DFT results

## C (Fd-3m), In on C's site, charge 0, spin 1/2, about C3v symmetry, nucleus: C with 4 C at 1.52 to 1.55 Å, 5.41 Å from the atom with the most spin, mean of 3 alike
PBEsol on HSE06 geometries results
isotropic HFCC for ¹³C: 4.95 MHz
b(¹³C) (where A∥ = a + 2b): 1.40 MHz
atomic spin population (Voronoi partitioning): 0.010 electrons